Calculated properties

Formula  Symmetry  System  Theory  Remark  Result
Mg2ZnCdO4  I-4  -  r2SCAN meta-GGA  -  volume 13 Å³/atom
KZnAs  P63/mmc  -  r²SCAN+D3(BJ)  -  calculated minimum direct energy gap 0.976 eV
SnCo2Ti  #139  -  PBEsol+DMFT  -  maximum PM-phase persistent d-shell moment 0.557 μ_B; largest instantaneous d-electron local moment 1.593 μ_B; quasiparticle mass enhancement 2.051
Ca2SrNP  #123  -  r2SCAN meta-GGA  -  ΔH_f -1.1 eV/atom
Rb2LiTcO4  I-4  -  r2SCAN meta-GGA  -  lowest zone-centre optic mode frequency (negative when imaginary) 80.28 1/cm
SrLa2S2F4  I4/mmm  -1% biaxial strain in the (001) plane  HISS+SOC  -  volume 18 Å³/atom
NaAlS2  I-4m2  -  OFR2  -  electron effective mass 0.28 mₑ
TaRuCu4  F-43m  -  DFT (PBEsol)  -  incompressibility 226 GPa
Ni2Nb  #71  -  r2SCAN meta-GGA  -  volume 13 Å³/atom
SrNaSeCl  #160  -  r2SCAN meta-GGA  -  volume 28 Å³/atom
CuNiIrBa  #160  -0.8% biaxial strain in the (0001) plane  PET-OMat-S (machine-learned potential)  -  volume 21 Å³/atom
TaScP2  #166  -  DFT-LDA  -  volume 16 Å³/atom
In3P2Sb  I-4m2  -  DFT (PBEsol)  -  incompressibility 56 GPa
SnGeC2  Cmmm  -  HISS  doubtful: it includes the strain energy of another functional's geometry  mixing energy relative to GeC and SnC in the P42/mnm structure 42.24 meV per atom
In2AgLiS4  #82  -  PET-MAD-S 1.6 (machine-learned potential)  without LO-TO splitting  ω_max(Γ) 351 1/cm
Be2K2PAs  #187  -  r2SCAN meta-GGA  -  lowest zone-centre optic mode frequency (negative when imaginary) 76.09 1/cm; mean κ_lat (T = 300 K) 11.69 W/m-K; κ_L (⊥ c, 300 K) 16.18 W/m-K; lattice thermal conductivity in the c direction at room temperature 2.701 W/m-K; isotopically pure lattice thermal conductivity κ_pure at room temperature, averaged over x, y and z 11.88 W/m-K
Pd3TeS4Se  #146  -  SOGGA  doubtful: it includes the strain energy of another functional's geometry  ΔH_f -0.3 eV/atom
AlRuSc2  #225  -  DFT (PBEsol)  -  EPC constant λ 0.325; mean free path of electrons at room temperature 6.356 nm
Au3Pd  P63/mmc  -  r²SCAN+rVV10  -  volume 17 Å³/atom
CdZnP4  #7  -  r²SCAN+D3(BJ)-ATM  -  highest zone-center phonon frequency of the computed cell 473.8 1/cm
In2AlCo4Ge  #47  -  r2SCAN meta-GGA  -  volume 13 Å³/atom
In4SnO8  C2/m  -0.8% uniaxial strain along [001]  r2SCAN meta-GGA  -  strain-induced change in total energy 0.316 meV per atom; uniaxial stress σ (positive in tension) -0.714 GPa
Zn5CaTe6  #156  -  MACE-MPA-0 (machine-learned potential)  without LO-TO splitting  ω_max(Γ) 226 1/cm
GaInK2S4  #82  -  r2SCAN meta-GGA  without LO-TO splitting  ω_max(Γ) 362 1/cm
W3Nb  #223  -  HSE06 hybrid DFT  -  ΔH_f 0.2 eV/atom
Si3Ge2Sn  #119  -2.4% uniaxial strain along [001]  r2SCAN meta-GGA  -  calculated bandgap energy 0.3 eV
RhYC2  #5  -  r²SCAN+D3(BJ)+SOC  -  N(E) within ~0.4 eV of E_F 0.204 states/eV per atom
ZnNiGaAl  P4mm  -  DFT (PBEsol)  -  C44 68.52 GPa; direction-averaged Drude plasma frequency 6.681 eV; basal-plane Drude plasma energy ħω_p 7.318 eV; c-axis unscreened plasma energy 5.179 eV; ρ × λ (directional average) 9.517 10⁻¹⁶ Ω m²; in-plane ρλ product 8.009 10⁻¹⁶ Ω m²
InBP2  #160  -  r2SCAN meta-GGA  -  a-axis lattice constant 3.671 Å; unit-cell parameter c 18.81 Å; density 4.255 g/cc; nearest-neighbor distance averaged over all atoms 2.129 Å; distance from phosphorus to the closest atom in its first coordination shell 1.938 Å; longest center-to-vertex distance in the P coordination polyhedron 2.205 Å
AgRbCsSb  #40  -1.5% biaxial strain in the (001) plane  DFT (PBEsol)  -  calculated minimum direct energy gap 1.241 eV
ScAuO3  Cmmm  -  MACE-MPA-0 (machine-learned potential)  -  Hill-averaged shear modulus G_H 46.00 GPa; E_VRH 122.6 GPa; polycrystalline Poisson's ratio ν (Hill average) 0.333; aggregate compressional wave velocity V_P 5.078 km s⁻¹; isotropic aggregate V_S 2.541 km s⁻¹; Debye temperature Θ_D from the average sound velocity 356.3 K
In2Ga3As3Bi2  #160  -  HSE06 hybrid DFT  -  volume 29 Å³/atom